First-principles data

HSE06-D3(BJ)//r²SCAN+rVV10 run on a-Si3N4 with 4.3 NH2/nm² and 4.3 NH/nm², reaction N-H* + MoO2Cl2 → N-MoO2Cl* + HCl at a full inhibitor layer of trichloro(propyl)silane (bound by Si(nPr)Cl3 + H* → SiC3H7Cl2* + HCl; 2.6 per nm²), less one molecule per cell,, 1.16 nm² cell (remark: not checked against measurements; from a constrained structure, not a true saddle; its edge-sharing tetrahedra may be unusually reactive; one patch of a glass that a learned potential made; the slab has a lower form) finished: apparent barrier (transition state vs. separated reactants) = 0.06 eV, reaction barrier from the adsorbed state = 0.77 eV
r²SCAN+rVV10 run on model SiOCH: methylated a-SiO2, 2.8 Si-CH3 nm⁻², 1.4 OH nm⁻², reaction [CH2O3S]H* + RuO4 → [CH2O3S]ORuO2(OH)* at a full inhibitor layer of methanesulfonic acid (bound by MeSO3H + OH* → CH3SO3* + H2O; 0.7 per nm²), 1.45 nm² cell (remark: not checked against measurements; an unconfirmed saddle; one patch of a glass that a learned potential made; the slab may have a lower form) finished: apparent barrier (transition state vs. separated reactants) = 1.12 eV, reaction barrier from the adsorbed state = 1.60 eV
r²SCAN+rVV10 run on bare Ru(0001), reaction [C6H5N]H* + Ta(NMe2)5 → [C6H5N]Ta(NMe2)4* + HNMe2 (Ta(NMe2)5 = pentakis(dimethylamido)tantalum) at a full inhibitor layer of aniline (bound by aniline → C6H6N* + ½ H2; 1.9 per nm²), less one molecule per cell,, 1.57 nm² cell (remark: not checked against measurements) finished: apparent barrier (transition state vs. separated reactants) = -0.17 eV, reaction barrier from the adsorbed state = 1.22 eV, ΔE_rxn (separated reactants → adsorbed products) = -0.97 eV, reaction energy including product desorption, relative to the separated reactants = -1.11 eV
optB88-vdW//r²SCAN+rVV10 run on amorphous Al2O3 film surface with an areal OH density of 7.2/nm², reaction O-H* + MoO2Cl2 → O-MoO2Cl* + HCl at a full inhibitor layer of pivalic acid (bound by tBuCOOH + OH* → C5H9O2* + H2O; 3.6 per nm²), less one molecule per cell,, 1.11 nm² cell (remark: not checked against measurements; from a constrained structure, not a true saddle; one patch of a glass that a learned potential made; the slab has a lower form; the true top may be higher) finished: apparent barrier (transition state vs. separated reactants) = -0.18 eV, reaction barrier from the adsorbed state = 0.95 eV